We ran r2SCAN+rVV10 on TiO2:B (rutile, 2 B_Ti + 1 V_O in 12 f.u.) (most stable configuration found, fully relaxed cell, P1 symmetry) (remark: not checked against measurements; the rutile cell is partly reconstructed; the rutile cell can't hold a distortion that may lower it) and found that its ECoN(B) is 3.4, its maximum displacement of boron atoms from their ideal sites is 1.65 Å and its maximum displacement of oxygen atoms from their ideal sites is 0.48 Å. When B-doped antipolar orthorhombic Pbca HfO2 with 12.5% B on the cation sites and 3.12% charge-compensating O vacancies on the O sites (fully relaxed Hf28B4O62 supercell, one special quasi-random structure) is calculated with r2SCAN+rVV10, the ECN of B is 3.0, the average length of bonds to B is 1.387 Å, the ECN of Hf is 6.5, the average length of bonds to Hf is 2.121 Å, the ECN of O is 2.8 and the average length of bonds to O is 1.972 Å. We ran r2SCAN+rVV10 on polar orthorhombic (Pca21) ZrO2 with B on 6.25% of the cation sites and compensating vacancies on 1.56% of the O sites (stress-free, one quasi-random Zr30B2O63 cell) and found that its ECN of B is 3.0, its average length of bonds to B is 1.395 Å, its ECN of Zr is 6.6, its average length of bonds to Zr is 2.139 Å, its ECN of O is 3.1 and its average length of bonds to O is 2.064 Å.